Simulation summary

- In3GaSb4 in P-4m2, Ge substituting for Ga, 1 in 4: HISS theoretical occupied-unoccupied gap 0.000 eV
- HgGa2Po4 in I-42m: PET-MAD-S 1.6 (machine-learned potential) bulk modulus 31 GPa
- LaCoNi in P-6m2: GGA-PBEsol (remark: doubtful: the average over energy may be far from the value at the Fermi level itself, and can even change the other way) average DOS within approximately ±0.4 eV of the Fermi level 1.323 states/eV per atom
- Hf4Zr2CN5 in C2/m, (010) surface, 14.5 Å film: GGA-PBEsol electron work function 3.15 eV
- Ca5Mg in P4/mmm, neutral O at an interstitial site, 24-atom cell, Ca-rich: r²SCAN E_f -5.68 eV
- RuRh4 in I4/m, (001) surface, 7.5 Å film: mBEEF average DOS within approximately ±0.2 eV of the Fermi level 1.639 states/eV per atom
- SrCa8Pd6 in R-3: GGA-PBEsol average DOS within approximately ±0.4 eV of the Fermi level 0.451 states/eV per atom, G_H 18.87 GPa, E_VRH 49.49 GPa, c11 66.03 GPa, c12 31.71 GPa, c13 32.88 GPa
- WPtAu in P4/nmm: r2SCAN+SOC mean atomic volume 16.1 Å^3/atom
- Zn2SeTe in I-42d, (110)-oriented surface, 6.2 Å film: r²SCAN conduction band minimum below the vacuum level 3.55 eV
- BaLa5S8 in I-4, neutral La monovacancy (site 1 of 2), 28-atom cell: HISS (remark: doubtful: the cell, or its vacuum, may be too small for this result) average DOS within approximately ±0.4 eV of the Fermi level 0.422 states/eV per atom
- rock-salt NbC, Cu substituting for Nb, 1 in 16: LDA (VWN) average DOS within approximately ±0.4 eV of the Fermi level 0.413 states/eV per atom
- BaPd2Al5 in Immm: SOGGA11 average DOS within approximately ±0.4 eV of the Fermi level 0.339 states/eV per atom